We ran DFT (r2SCAN) on Ga_Mg in Mg3N2 [Ia-3, No. 206] (sublattice concentration 1/24) and found that its a-axis length is 9.932 angstrom, its avg. dopant–NN distance (4 neighbors) is 2.052 angstrom and its change in average atomic volume is 0.452 %.
We ran hybrid DFT (HSE06) on the (11-20) surface of YTlSSe [P63mc] (10.1 Å film) and found that its ionization potential (IP) is 4.58 eV.
We ran r2SCAN+D3(BJ) on orthorhombic Cu2GeSe3(010) surface (slab thickness = 5.8 Å) (remark: doubtful: it includes the strain energy of another functional's geometry) and found that its γ_surf is 0.50 J/m².
When Ir substituting for Pt (next to 6 Pt and 6 Rh) in Rh5Pt7 [C2/m] (1 in 21) is calculated with OFR2, the electronic density of states near the Fermi level (within about 0.4 eV) is 1.565 states/eV per atom.
We ran r2SCAN+SOC on the (0001) surface of Au3AgSn3 [R-3] (11.5 Å film) and found that its work function Φ is 4.41 eV.
We ran DFT (PBEsol) on neutral V_Cd in CdIn2S2Se2 [C2, No. 5] (35-atom simulation cell, with respect to the elemental phases) and found that its ΔEf is 3.56 eV.
We ran DFT (PBEsol) on GaB4As4Sb [I-4, No. 82] and found that its mean atomic volume is 16.0 Å3/atom.
When Au_Ag in La2PdAgGe2 [P-6m2, No. 187] (dopant: Au, 25%) is calculated with DFT (r2SCAN) (remark: doubtful), the electronic density of states near the Fermi level (within about 0.4 eV) is 0.550 states/eV per atom.
When FrScSe2(11-20) surface [P6_3/mmc, No. 194] (slab thickness = 4.0 Å) is calculated with hybrid DFT (HSE06), the calculated energy band gap is 3.33 eV.
We ran DFT (r2SCAN) on FeSO4(100) surface [Pmn2_1, No. 31] (slab thickness = 11.9 Å) (remark: not the ground state) and found that its ionization potential (IP) is 5.35 eV.
We ran hybrid DFT (HSE06) on TaCo2Te3 [P2_1/m, No. 11] and found that its calculated energy band gap is 0.00 eV.
We ran PET-OMat-S (machine-learned potential) on Mn4Al4Si3Ge [I4mm, No. 107] and found that its Hill shear modulus is 66.25 GPa, its Young's modulus (Voigt–Reuss–Hill average) is 170.7 GPa, its maximum phonon frequency at Γ (simulation cell) is 400.7 cm⁻¹, its ΔH_mix relative to MnAlGe (P4/nmm) and MnAlSi (P4/nmm) is 3.875 meV/atom, its Hill-averaged Poisson ratio is 0.288 and its vL (polycrystal) is 6.853 km/s.
When BaInGe(11-20) surface [P3m1, No. 156] (slab thickness = 11.4 Å) is calculated with DFT (PBEsol), the γ_surf is 0.67 J/m².
When Ta substituting for V in VRu2Si [P4/mmm] (1 in 8) is calculated with DFT (PBEsol) (remark: doubtful), the total spin magnetic moment of the cell is 5.628 μB.
We ran DFT (r2SCAN) on AgCu2Al [P4mm, No. 99] and found that its mean atomic volume is 13.7 Å3/atom.
We ran MACE-MPA-0 (machine-learned potential) on neutral V_Sb (site 6 of 8) in In5Al3Sb8 [Cm, No. 8] (48-atom simulation cell, with respect to the elemental phases) and found that its ΔEf is 1.40 eV.
We ran DFT (r2SCAN) on Ir2NiRu5Cu4 [Cm] and found that its electronic density of states near the Fermi level (within about 0.4 eV) is 0.939 states/eV per atom.
We ran DFT (r2SCAN) on the (001) surface of NpAs [Fm-3m] (11.4 Å film) and found that its γ_surf is 0.67 J/m².
When neutral V_In (site 2 of 3) in Sc2In3Ga3N8 [Cm, No. 8] (32-atom host supercell) is calculated with HISS, the calculated largest spacing between adjacent energy levels near the Fermi level is 1.958 eV, the calculated energy gap between occupied and unoccupied states is 1.958 eV, the total spin magnetic moment of the cell is 3 μB and the largest single-site spin moment (m_max) is 0.748 μB.
When the (100) surface of TaV5C4 [C2/m] (6.1 Å film) is calculated with DFT (PBEsol), the electronic density of states near the Fermi level (within about 0.2 eV) is 1.053 states/eV per atom.
We ran DFT (PBEsol) on Al substituting for Zn (5-fold site) in Ca2Pt4Zn3Sn [P-4m2] (1 in 12) and found that its electronic density of states near the Fermi level (within about 0.4 eV) is 0.356 states/eV per atom.
When the (001) surface of Nb6Mn5Ru [Immm] (6.5 Å film) is calculated with DFT (PBEsol), the electronic density of states near the Fermi level (within about 0.2 eV) is 0.976 states/eV per atom, the degree of spin polarisation around EF is -45.87 % and the largest single-site spin moment (m_max) is 1.919 μB.
When a neutral Ca vacancy in CaZrF6 [Cmme] (32-atom cell, from the pure elements) is calculated with WC (remark: doubtful: it includes the strain energy of another functional's geometry), the ΔEf is 14.32 eV.
When Ga_Si (site 2 of 3) in TiNbNi2Si4 [P4mm, No. 99] (sublattice concentration 1/16) is calculated with DFT (r2SCAN), the electronic density of states near the Fermi level (within about 0.4 eV) is 0.626 states/eV per atom.